{"formula": "O impurity in the Σ5 (001) twist GB of fcc Ir", "case": "one solute per 0.74 nm² of boundary area", "xc": "RPBE", "remark": "the same calculation in r2SCAN missed its lab check", "segregation energy from a substitutional site in bulk Ir (negative if bound) (most stable site) [eV]": -1.33}